Computed values

| compound | space group | case | method | remark | result |
|---|---|---|---|---|---|
| BCl₃ on a-Si₃N₄ with 4.3 F and 4.3 NH per nm² | - | intact molecule, surface coverage 0.86 nm^-2 | r2SCAN+rVV10 | one small patch, and a learned potential made the glass; the surface is metastable, as it has a lower form | shortest B-N bond length between adsorbate and surface 1.58 Å; d_min(H···Cl) for N-H···Cl hydrogen bonds donated by the surface 2.44 Å; largest change in B-Cl bond length on adsorption 0.125 Å |
| gaseous BCl(iPr-amd) | - | name: chloro(N,N'-diisopropylacetamidinato)boron | ωB97M-V//ωB97X-D3(BJ) | not checked against measurements | AIE 5.16 eV |
| adsorbate-free Ta(110) | - | surface Ta atom (bonded to 10 Ta, and to Si and Cl of the adsorbate; 0.1 Å above the adsorbate-free surface's top heavy atom; Ta-Ta 2.78 to 3.52 Å, Ta-adsorbate Si 2.47 Å, Ta-adsorbate Cl 2.55 Å; one of 2 alike) beside reacted SiCl4 (split into ClSi (on Ta) and 3 × Cl (on Ta)), surface coverage 0.81 nm⁻² | PBEsol ΔSCF on r2SCAN+rVV10 geometries | its lab check passed, but had no case like this; other products may be lower | Ta 4f7/2 binding energy (referenced to the Fermi level, calibrated to one measured line) 21.86 eV; Ta 4f7/2 core-level shift with respect to the substrate line 0.29 eV |
| wurtzite-structure ZnS with 4.17% of its cation sites occupied by Cd | - | zero pressure, one Zn₄₆Cd₂S₄₈ SQS, single-domain state | DFT (PBEsol) | not checked against measurements | 33 component of the piezoelectric strain tensor d 2.1 pm/V; 31 component of the piezoelectric strain tensor d -1.4 pm/V; 15 component of the piezoelectric strain tensor d -3.8 pm/V; d33,f piezo coefficient of a clamped thin film (c-axis direction) 1.25 pm/V |
| P_Si–H complex near the interface between SiO₂ and the polar faces of 4H-SiC | - | 5.8 Å deep in 4H-SiC, interface 1, Si-face (0001) 4H-SiC/SiO₂ | TASK | one site in one model; the passivant doesn't stay bonded at the defect; the same calculation in HSE06 missed its lab check | E(+2/0) − E_V in terms of the 4H-SiC valence band edge 1.11 eV |
| SiH₃Cl* → SiH₃* + Cl* over Ni-terminated δ-Ni₂Si(100) (axes b < a < c) in the presence of 13.4 Si per nm² | - | simulation cell of 1.05 nm² in the surface plane | optB88-vdW//rev-vdW-DF2 | the same calculation in rev-vdW-DF2 missed its lab check on clean surfaces' barriers; it binds differently on the clean surface | difference in gas-referenced transition-state energy between the covered and clean surfaces (covered − clean) 1.22 eV |
| α-Al2O3 | R-3c | C on Al's site next to Si on Al's site, charge -1, spin 1/2, about C1 symmetry, nucleus: O with 1 C at 1.43 Å and 3 Al at 1.92 to 2.07 Å, 1.43 Å from the atom with the most spin | r2SCAN on HSE06 geometries | in a test radical the isotropic part was over 25% off the all-electron value | ¹⁷O A_iso -26.5 MHz; axial component of the ¹⁷O hyperfine tensor, (A∥ − A_iso)/2 -11.1 MHz |
| 4H-SiC | P6₃mc | silicon-site platinum (Pt_{Si}), 4H polytype, charge 0, spin 1, on the hexagonal site of Si, about Cs symmetry, nucleus: C with 3 Si at 1.85 to 1.86 Å and 1 Pt at 2.06 Å, 2.06 Å from the atom with the most spin | DD-PBE0 on HSE06 geometries | the ground state is unsure | carbon-13 contact hyperfine coupling 14.2 MHz; ¹³C anisotropic hyperfine parameter b (A∥ = a + 2b) 10.3 MHz; net unpaired spin inside the atomic Voronoi polyhedron 0.257 electrons |
| amorphous In-Ga mixed oxide with a molar In-to-Ga ratio of 1:2 | - | In atom (neighbours O at 2.07, 2.08, 2.11, 2.12 and 2.26 Å; nearest metal Ga at 3.02 Å; 2.19 Å from the defect) at an O vacancy (charge +2; the missing O was bonded to 2 In and 1 Ga; nearest metals Ga at 2.1 Å, In at 2.2 Å, In at 2.4 Å, Ga at 2.9 Å and Ga at 3.4 Å) | DFT (r2SCAN) | not checked against measurements; a learned potential made the glass; without the cell's charged background, about 0.2 eV higher per unit of positive charge; with the core hole its sign may differ | initial-state In 1s core-level binding energy shift relative to the In average in the defect-free film -0.07 eV; ΔE_B(In 1s, initial state) with respect to the same site in the defect-free cell 0.39 eV |
| Sc-doped Σ17(410)[001] symmetric tilt grain boundary in fcc Cu | - | replacing the least crowded copper atom, one solute atom for every 0.79 nm² | DFT (r2SCAN) | this method missed its lab check | E_seg relative to a substitutional site in bulk Cu (negative if bound) -1.51 eV |
| elementary step Al(CH₃)₂Cl* → Al(CH₃)Cl* + CH₃* on Al₃Sc(111) (Al/Sc termination) precovered with 4.3 N(CH₃)₂ per nm² | - | simulation cell of 1.16 nm² in the surface plane | RPBE//rev-vdW-DF2 | the saddle has no imaginary mode on a rigid slab; the layer rearranges into a higher form than its reference, and a lower one may exist | transition-state energy relative to the gas-phase reactant 3.13 eV; difference in gas-referenced transition-state energy between the covered and clean surfaces (covered − clean) 3.15 eV |
| Pd | Fm-3m | interstitial F, under 1 bar of F2, if no compound forms | PBEsol on rescaled r2SCAN geometries | not checked against measurements; run without spin, though r2SCAN would give the crystal moments | log₁₀ solubility of F (F/host atomic ratio) at 100 °C -27.3; log₁₀ solubility of F (F/host atomic ratio) at 400 °C -16.9; log₁₀ solubility of F (F/host atomic ratio) at 800 °C -12.0 |
| alpha-quartz SiO₂ | - | fluorine-aluminum pair (Fᵢ–Al_{Si}), overall spin moment 1 μB when the defect charge is -1, 0 μB when it is -2 | hybrid DFT (HSE06) | it has rearranged away from the named sites; the pair isn't bound at some charges; such values missed their lab check | Franck–Condon energy E_FC in final charge state -1, from the ground-state geometry of initial charge state -2 1.56 eV; Huang–Rhys factor S for relaxation in charge state -1 from the geometry of charge state -2 32; effective phonon energy ħΩ in charge state -1, along the -1/-2 configuration coordinate 42 meV; Franck–Condon energy E_FC in final charge state -2, from the ground-state geometry of initial charge state -1 2.10 eV; Huang–Rhys factor S for relaxation in charge state -2 from the geometry of charge state -1 44; effective phonon energy ħΩ in charge state -2, along the -1/-2 configuration coordinate 42 meV |
| monoclinic HfO2 | P21/c | Nb on Hf's site next to S on O's site, charge -1, spin 1, on the O site with 3 Hf at a mean 2.08 Å, about C1 symmetry, nucleus: S with 1 Nb at 2.34 Å, 3 Hf at 2.37 to 3.06 Å and 1 O at 2.69 Å, part of the defect, 2.34 Å from the atom with the most spin | PBEsol on HSE06 geometries | - | ³³S NQCC -7.37 MHz; net unpaired spin inside the atomic Voronoi polyhedron 0.062 electrons |
| zinc-blende ZnS | F-43m | O on S's site, with the pure elements as reservoirs | r2SCAN with HSE06 band edges | not checked against measurements | formation energy with the Fermi level at midgap -0.58 eV; favored charge state for the Fermi level at the gap center 0.00 e |
| a single Mn adatom on Au(111) under 1.5% of biaxial tension | - | - | transition-state theory on RPBE with r2SCAN+rVV10's prefactor | not checked against measurements; the prefactor is assumed, and may be tenfold off | adatom-surface atom exchange rate per path at 25 °C 3.5e+08 s⁻¹; adatom-surface atom exchange rate per path at 100 °C 2.1e+09 s⁻¹; adatom-surface atom exchange rate per path at 250 °C 1.6e+10 s⁻¹; adatom-surface atom exchange rate per path at 400 °C 5.1e+10 s⁻¹ |